Calculated properties

Within LDA, rutile-phase TiO$_{2}$ containing 2 Al in place of Ti and 1 vacant O site per 8 formula units (lowest arrangement found, (101) film strained 50% of the way to the lattice of IrO2, space group P1, the ideal rutile cell's axes, single domain at 0 K and fixed strain) (remark: the same calculation in r2SCAN+rVV10 missed its lab check; undoped rutile TiO2 comes out much too soft) is found to have an orientationally averaged static dielectric constant of 43.8, a static out-of-plane permittivity of 59.4, a static κ along the a axis of 32.1, a static dielectric tensor component ε$_{bb}$ of 31.1 and a c-axis static dielectric constant of 68.2.
Within GGA-PBEsol, polar orthorhombic HfO$_{2}$ (space group 29) with a cation-site Ti fraction of 6.25% ((001) film, biaxial strain ε = -3%, one quasi-random cation arrangement in a Hf$_{30}$Ti$_{2}$O$_{64}$ cell) (remark: not checked against measurements) is found to have an orientationally averaged static dielectric constant, clamped cell of 21.6, an ε$_{⊥}$ (static, normal to the film plane, fixed strain) of 22.4, a mean electronic dielectric constant of 5.32, a static dielectric constant along the long a axis at fixed strain of 19.4, a κ along b (static, fixed strain) of 23.1 and an ε$_{33}$^S (static, polar axis c) of 22.4.
Within LDA, rutile-phase TiO$_{2}$ containing 2 Al in place of Ti and 1 vacant O site per 8 formula units ((110) layer lattice-matched by strain to MoO$_{2}$, lowest in energy of the arrangements tried, space group P1, parent rutile cell axes with a ≤ b, single domain under constant strain at 0 K) (remark: the same calculation in r2SCAN+rVV10 missed its lab check; the cell is polar, so this may be a frozen ferroelectric's response; undoped rutile TiO2 comes out much too soft) is found to have an orientationally averaged static dielectric constant of 49.1, a static out-of-plane permittivity of 58.3, a static κ along the a axis of 42.7, a static dielectric tensor component ε$_{bb}$ of 44.7 and a c-axis static dielectric constant of 59.8.
Within GGA-PBEsol, vacancy-compensated Y-doped ZrO$_{2}$ (monoclinic, P21/c) with 6.25% Y on cation sites and 1.56% vacancies on O sites (Zr$_{30}$Y$_{2}$O$_{63}$ SQS supercell, one configuration, matched to the polar phase's (001) plane at -1% biaxial strain, own lowest-energy orientation) (remark: not checked against measurements) is found to have an orientationally averaged static dielectric constant, clamped cell of 19.6, a static permittivity normal to the film at fixed strain, with its long axis along the film's normal and its twofold axis in the film's plane of 16.8, a mean electronic dielectric constant of 5.22, a lowest eigenvalue of the clamped static dielectric tensor of 16.6, an intermediate principal low-frequency dielectric constant at constant strain, ionic plus electronic of 20.6 and an ε$_{max}$^S (static, largest principal value) of 21.5.
Within LDA, Zr-substituted anatase TiO$_{2}$ (1 Zr on Ti sites per 8 formula units) (monodomain epitaxial (101) film, misfit strain 0%, P$\bar{4}$2m symmetry, ideal anatase cell setting, at 0 K and constant strain) (remark: the same calculation in r2SCAN+rVV10 missed its lab check) is found to have an orientationally averaged static dielectric constant of 50.4, a static out-of-plane permittivity of 58.1, a static κ along the a axis of 63.2, a static dielectric tensor component ε$_{bb}$ of 63.0 and a c-axis static dielectric constant of 25.1.
monoclinic (P21/c) ZrO2 with Ta on 6.25% of the cation sites and N on 3.12% of the anion sites (stress-free, one quasi-random Zr30Ta2O62N2 cell) was studied in r²SCAN+rVV10, where its orientationally averaged static dielectric constant, clamped cell equals 20.4, its lowest eigenvalue of the clamped static dielectric tensor equals 16.3, its intermediate principal low-frequency dielectric constant at constant strain, ionic plus electronic equals 21.9 and its ε$_{max}$^S (static, largest principal value) equals 22.9.
anatase TiO2 with 1 Pb for Ti and 2 Ta for Ti in 8 formula units (lowest arrangement found, stress-free, space group P2, the ideal anatase cell's axes a ≤ b, single domain at 0 K and fixed strain) was studied in r²SCAN+rVV10 with PBEsol's Born charges and ε∞ (remark: this method missed its lab check; functionals disagree on how polar it is), where its orientationally averaged static dielectric constant equals 34.8, its static κ along the a axis equals 39.5, its static dielectric tensor component ε$_{bb}$ equals 39.5 and its c-axis static dielectric constant equals 25.4.
t-phase HfO$_{2}$ (P42/nmc) with 12.5% Er (cation-site basis) and 3.12% compensating O vacancies (O-site basis) (fully relaxed Hf$_{28}$Er$_{4}$O$_{62}$ supercell, one special quasi-random structure) was studied in r²SCAN+rVV10 (remark: this method missed its lab check; the tetragonal cell is distorted, and is tetragonal only on average), where its orientationally averaged static dielectric constant, clamped cell equals 29.5, its lowest eigenvalue of the clamped static dielectric tensor equals 26.4, its intermediate principal low-frequency dielectric constant at constant strain, ionic plus electronic equals 29.9 and its ε$_{max}$^S (static, largest principal value) equals 32.1.
Within r²SCAN, the tetragonal polymorph of HfO$_{2}$ (P42/nmc) with 12.5% of its cation sites taken by Lu and 12.5% by Ta (fully relaxed Hf$_{24}$Lu$_{4}$Ta$_{4}$O$_{64}$ supercell, one special quasi-random structure) (remark: the same calculation in r2SCAN+rVV10 missed its lab check; the tetragonal cell is distorted, and is tetragonal only on average) is found to have an orientationally averaged static dielectric constant, clamped cell of 53.8, a lowest eigenvalue of the clamped static dielectric tensor of 21.7, an intermediate principal low-frequency dielectric constant at constant strain, ionic plus electronic of 51.5 and an ε$_{max}$^S (static, largest principal value) of 88.1.
Lu/Nb co-substituted Hf$_{0.5}$Zr$_{0.5}$O$_{2}$ (monoclinic, P21/c) with cation fractions of 12.5% and 12.5%, respectively (fully relaxed Hf$_{12}$Zr$_{12}$Lu$_{4}$Nb$_{4}$O$_{64}$ supercell, one special quasi-random structure) was studied in HSE, where its orientationally averaged static dielectric constant, clamped cell equals 19.5, its lowest eigenvalue of the clamped static dielectric tensor equals 16.0, its intermediate principal low-frequency dielectric constant at constant strain, ionic plus electronic equals 20.1 and its ε$_{max}$^S (static, largest principal value) equals 22.3.
Within LDA, polar orthorhombic (Pca21) ZrO2 with Al on 6.25% of the cation sites and compensating vacancies on 1.56% of the O sites, with the dopants filling adjacent cation planes in turn, normal to the polar phase's b axis (stress-free, Zr30Al2O63 cell) is found to have an orientationally averaged static dielectric constant, clamped cell of 26.6, a static dielectric constant along the long a axis at fixed strain of 20.3, a κ along b (static, fixed strain) of 27.5 and an ε$_{33}$^S (static, polar axis c) of 32.1.
monoclinic (P21/c) HfO2 with Lu on 18.8% of the cation sites and compensating vacancies on 4.69% of the O sites (stress-free, one quasi-random Hf26Lu6O61 cell) was studied in LDA, where its orientationally averaged static dielectric constant, clamped cell equals 16.4, its lowest eigenvalue of the clamped static dielectric tensor equals 14.5, its intermediate principal low-frequency dielectric constant at constant strain, ionic plus electronic equals 16.8 and its ε$_{max}$^S (static, largest principal value) equals 17.8.
tetragonal (P42/nmc) ZrO2 with N on 3.12% of the anion sites and F on 3.12% of the anion sites (fully relaxed Zr$_{32}$O$_{60}$N$_{2}$F$_{2}$ supercell) was studied in r²SCAN (remark: the same calculation in r2SCAN+rVV10 missed its lab check), where its orientationally averaged static dielectric constant, clamped cell equals 62.7, its lowest eigenvalue of the clamped static dielectric tensor equals 19.1, its intermediate principal low-frequency dielectric constant at constant strain, ionic plus electronic equals 76.9 and its ε$_{max}$^S (static, largest principal value) equals 92.1.
perovskite SrTiO3 with 1 Ba for Sr in 4 formula units (stress-free, space group Pm, pseudocubic axes a ≤ b ≤ c, single domain at 0 K and fixed strain) was studied in GGA-PBEsol (remark: the same calculation in r2SCAN+rVV10 missed its lab check; a lower form of the perovskite cell exists; functionals disagree over twofold along one direction; the cell is polar, so this may be a frozen ferroelectric's response; omits the quantum motion that keeps real SrTiO3 non-polar), where its orientationally averaged static dielectric constant equals 224, its static κ along the a axis equals 383, its static dielectric tensor component ε$_{bb}$ equals 144 and its c-axis static dielectric constant equals 144.
Within HSE, ferroelectric HfO$_{2}$ (space group Pca2_1) with yttrium on 12.5% of the cation sites filling contiguous a-normal cation layers in succession and compensated by vacancies on 3.12% of the oxygen sites (fully relaxed Hf$_{28}$Y$_{4}$O$_{62}$ supercell) is found to have an orientationally averaged static dielectric constant, clamped cell of 22.1, a static dielectric constant along the long a axis at fixed strain of 18.9, a κ along b (static, fixed strain) of 22.3 and an ε$_{33}$^S (static, polar axis c) of 25.1.
Within r²SCAN, vacancy-compensated Gd-doped Hf$_{0.5}$Zr$_{0.5}$O$_{2}$ (monoclinic, P21/c) with 12.5% Gd on cation sites and 3.12% vacancies on O sites (Hf$_{14}$Zr$_{14}$Gd$_{4}$O$_{62}$ SQS supercell, one configuration, matched to the polar phase's (111) plane at +2% biaxial strain, own lowest-energy orientation) (remark: not checked against measurements) is found to have an orientationally averaged static dielectric constant, clamped cell of 19.8, a static ε$_{zz}$ at fixed strain, z along the film normal, the long axis at about 55° and the twofold axis at about 55° to z, and z within the obtuse angle of 20.2, a mean electronic dielectric constant of 4.70, a lowest eigenvalue of the clamped static dielectric tensor of 17.1, an intermediate principal low-frequency dielectric constant at constant strain, ionic plus electronic of 20.5 and an ε$_{max}$^S (static, largest principal value) of 21.9.
tetragonal (P42/nmc) ZrO2 with Zn on 3.12% of the cation sites and W on 3.12% of the cation sites (stress-free, one quasi-random Zr30ZnWO64 cell) was studied in HSE (remark: the same calculation in r2SCAN+rVV10 missed its lab check; the tetragonal cell is distorted, and is tetragonal only on average), where its orientationally averaged static dielectric constant, clamped cell equals 58.8, its lowest eigenvalue of the clamped static dielectric tensor equals 19.1, its intermediate principal low-frequency dielectric constant at constant strain, ionic plus electronic equals 73.8 and its ε$_{max}$^S (static, largest principal value) equals 83.6.
vacancy-compensated Ga-doped ZrO$_{2}$ (monoclinic, P21/c) with 6.25% Ga on cation sites and 1.56% vacancies on O sites (Zr$_{30}$Ga$_{2}$O$_{63}$ SQS supercell, one configuration, matched to the polar phase's (111) plane at +1% biaxial strain, own lowest-energy orientation) was studied in GGA-PBEsol (remark: not checked against measurements), where its orientationally averaged static dielectric constant, clamped cell equals 22.9, its static ε$_{zz}$ at fixed strain, z along the film normal, the long axis at about 55° and the twofold axis at about 55° to z, and z within the obtuse angle equals 23.9, its mean electronic dielectric constant equals 5.45, its lowest eigenvalue of the clamped static dielectric tensor equals 21.7, its intermediate principal low-frequency dielectric constant at constant strain, ionic plus electronic equals 22.6 and its ε$_{max}$^S (static, largest principal value) equals 24.5.
Within GGA-PBEsol, polar orthorhombic (Pca21) Hf0.5Zr0.5O2 with La on 6.25% of the cation sites and compensating vacancies on 1.56% of the O sites ((111) film at +1% biaxial strain, one quasi-random Hf15Zr15La2O63 cell) (remark: not checked against measurements) is found to have an orientationally averaged static dielectric constant, clamped cell of 26.6, an ε$_{⊥}$ (static, normal to the film plane, fixed strain) of 25.8, a mean electronic dielectric constant of 5.28, a static dielectric constant along the long a axis at fixed strain of 22.9, a κ along b (static, fixed strain) of 28.2 and an ε$_{33}$^S (static, polar axis c) of 28.7.
Within r²SCAN, tetragonal (P42/nmc) ZrO2 with C on 6.25% of the cation sites (stress-free, one quasi-random Zr30C2O64 cell) (remark: the same calculation in r2SCAN+rVV10 missed its lab check; the tetragonal cell is distorted, and is tetragonal only on average) is found to have an orientationally averaged static dielectric constant, clamped cell of 30.1, a lowest eigenvalue of the clamped static dielectric tensor of 23.2, an intermediate principal low-frequency dielectric constant at constant strain, ionic plus electronic of 32.0 and an ε$_{max}$^S (static, largest principal value) of 35.2.
P21/c monoclinic Hf$_{0.5}$Zr$_{0.5}$O$_{2}$ with 3.12% La and 3.12% Ga cation-site substitution and 1.56% compensating O-site vacancies (fully relaxed Hf$_{15}$Zr$_{15}$LaGaO$_{63}$ supercell, one special quasi-random structure) was studied in r²SCAN, where its orientationally averaged static dielectric constant, clamped cell equals 19.6, its lowest eigenvalue of the clamped static dielectric tensor equals 16.6, its intermediate principal low-frequency dielectric constant at constant strain, ionic plus electronic equals 20.5 and its ε$_{max}$^S (static, largest principal value) equals 21.6.
Within GGA-PBEsol, vacancy-compensated Ga-doped Hf$_{0.5}$Zr$_{0.5}$O$_{2}$ (monoclinic, P21/c) with 6.25% Ga on cation sites and 1.56% vacancies on O sites (Hf$_{15}$Zr$_{15}$Ga$_{2}$O$_{63}$ SQS supercell, one configuration, matched to the polar phase's (001) plane at -1% biaxial strain, own lowest-energy orientation) (remark: not checked against measurements) is found to have an orientationally averaged static dielectric constant, clamped cell of 19.1, a static permittivity normal to the film at fixed strain, with its long axis along the film's normal and its twofold axis in the film's plane of 16.5, a mean electronic dielectric constant of 5.10, a lowest eigenvalue of the clamped static dielectric tensor of 16.0, an intermediate principal low-frequency dielectric constant at constant strain, ionic plus electronic of 20.3 and an ε$_{max}$^S (static, largest principal value) of 20.9.
Within LDA, Hf$_{0.5}$Zr$_{0.5}$O$_{2}$ in the monoclinic P21/c phase (Hf$_{16}$Zr$_{16}$O$_{64}$ SQS supercell, one configuration, matched to the polar phase's (011) plane at +3% biaxial strain, own lowest-energy orientation) (remark: not checked against measurements) is found to have an orientationally averaged static dielectric constant, clamped cell of 20.3, a static permittivity normal to the film (at fixed strain, with its long axis at about 45° to the film's normal, its twofold axis in the film's plane and the normal within its obtuse angle) of 20.8, a mean electronic dielectric constant of 5.36, a lowest eigenvalue of the clamped static dielectric tensor of 17.2, an intermediate principal low-frequency dielectric constant at constant strain, ionic plus electronic of 21.6 and an ε$_{max}$^S (static, largest principal value) of 22.0.
Within LDA, a (111)-oriented SrTiO$_{3}$/SrHfO$_{3}$ perovskite superlattice (repeat unit of 1 + 3 cation layers, cell fully relaxed in P21/c, pseudocubic a, b, c from shortest to longest, fixed-cell monodomain response at 0 K) (remark: not checked against measurements; omits the quantum motion that keeps real SrTiO3 non-polar) is found to have an orientationally averaged static dielectric constant of 39.8, a static dielectric constant along the stacking direction of 36.7, a static κ along the a axis of 41.1, a static dielectric tensor component ε$_{bb}$ of 39.2 and a c-axis static dielectric constant of 39.2.
Within r²SCAN, tetragonal (P42/nmc) ZrO2 with Al on 12.5% of the cation sites, Ge on 6.25% of the cation sites and compensating vacancies on 3.12% of the O sites (stress-free, one quasi-random Zr26Al4Ge2O62 cell) (remark: the same calculation in r2SCAN+rVV10 missed its lab check; the tetragonal cell is distorted, and is tetragonal only on average) is found to have an orientationally averaged static dielectric constant, clamped cell of 25.1, a lowest eigenvalue of the clamped static dielectric tensor of 19.8, an intermediate principal low-frequency dielectric constant at constant strain, ionic plus electronic of 25.3 and an ε$_{max}$^S (static, largest principal value) of 30.4.
the tetragonal polymorph of Hf$_{0.5}$Zr$_{0.5}$O$_{2}$ (P42/nmc) with 6.25% of its cation sites taken by Sc and 3.12% by W (fully relaxed Zr$_{15}$Hf$_{14}$Sc$_{2}$WO$_{64}$ supercell, one special quasi-random structure) was studied in GGA-PBEsol (remark: the same calculation in r2SCAN+rVV10 missed its lab check), where its orientationally averaged static dielectric constant, clamped cell equals 56.2, its lowest eigenvalue of the clamped static dielectric tensor equals 20.2, its intermediate principal low-frequency dielectric constant at constant strain, ionic plus electronic equals 69.1 and its ε$_{max}$^S (static, largest principal value) equals 79.4.
Within HSE, t-phase (P42/nmc) ZrO$_{2}$ with Ge dopants on 6.25% of cation sites filling adjacent cation planes in turn, planes normal to c in the polar phase (fully relaxed Zr$_{30}$Ge$_{2}$O$_{64}$ supercell) (remark: the same calculation in r2SCAN+rVV10 missed its lab check) is found to have an orientationally averaged static dielectric constant, clamped cell of 41.2, a lowest eigenvalue of the clamped static dielectric tensor of 19.5, an intermediate principal low-frequency dielectric constant at constant strain, ionic plus electronic of 48.9 and an ε$_{max}$^S (static, largest principal value) of 55.3.
Within r²SCAN, polar orthorhombic HfO$_{2}$ (space group 29) with cation-site Pb at 3.12% and compensating O vacancies on 1.56% of the O sublattice (fully relaxed Hf$_{31}$PbO$_{63}$ supercell, one special quasi-random structure) is found to have an orientationally averaged static dielectric constant, clamped cell of 22.2, a static dielectric constant along the long a axis at fixed strain of 19.9, a κ along b (static, fixed strain) of 23.4 and an ε$_{33}$^S (static, polar axis c) of 23.1.
the tetragonal polymorph of Hf$_{0.5}$Zr$_{0.5}$O$_{2}$ (P42/nmc) with 6.25% of its cation sites taken by Ge and 6.25% by Ti (fully relaxed Hf$_{14}$Zr$_{14}$Ge$_{2}$Ti$_{2}$O$_{64}$ supercell, one special quasi-random structure) was studied in r²SCAN+rVV10 (remark: this method missed its lab check; the cell is held, and may deform if free; functionals disagree widely), where its orientationally averaged static dielectric constant, clamped cell equals 49.2, its lowest eigenvalue of the clamped static dielectric tensor equals 19.0, its intermediate principal low-frequency dielectric constant at constant strain, ionic plus electronic equals 50.2 and its ε$_{max}$^S (static, largest principal value) equals 78.4.
Within LDA, t-phase ZrO$_{2}$ (P42/nmc) with 3.12% Ca (cation-site basis) and 1.56% compensating O vacancies (O-site basis) (Zr$_{31}$CaO$_{63}$ SQS supercell, one configuration, matched to the polar phase's (111) plane at +1% biaxial strain, own lowest-energy orientation) (remark: the same calculation in r2SCAN+rVV10 missed its lab check) is found to have an orientationally averaged static dielectric constant, clamped cell of 43.4, a clamped static out-of-plane κ for a fourfold axis about 55° to the film normal of 33.2, a lowest eigenvalue of the clamped static dielectric tensor of 21.1, an intermediate principal low-frequency dielectric constant at constant strain, ionic plus electronic of 43.8 and an ε$_{max}$^S (static, largest principal value) of 65.4.
Within LDA, t-phase HfO$_{2}$ (P42/nmc) with 12.5% Sc (cation-site basis) and 3.12% compensating O vacancies (O-site basis) (Hf$_{28}$Sc$_{4}$O$_{62}$ SQS supercell, one configuration, matched to the polar phase's (001) plane at +2% biaxial strain, own lowest-energy orientation) (remark: the same calculation in r2SCAN+rVV10 missed its lab check; the tetragonal cell is distorted, and is tetragonal only on average) is found to have an orientationally averaged static dielectric constant, clamped cell of 25.8, a clamped out-of-plane static dielectric constant with the c axis lying in the film plane of 27.4, a lowest eigenvalue of the clamped static dielectric tensor of 18.6, an intermediate principal low-frequency dielectric constant at constant strain, ionic plus electronic of 25.0 and an ε$_{max}$^S (static, largest principal value) of 33.9.
polar orthorhombic ZrO$_{2}$ (space group 29) with cation-site Sm at 18.8% and compensating O vacancies on 4.69% of the O sublattice (fully relaxed Zr$_{26}$Sm$_{6}$O$_{61}$ supercell, one special quasi-random structure) was studied in r²SCAN+rVV10 (remark: the polar phase is strongly distorted; linear only in small fields), where its orientationally averaged static dielectric constant, clamped cell equals 30.5, its static dielectric constant along the long a axis at fixed strain equals 22.9, its κ along b (static, fixed strain) equals 28.2 and its ε$_{33}$^S (static, polar axis c) equals 40.5.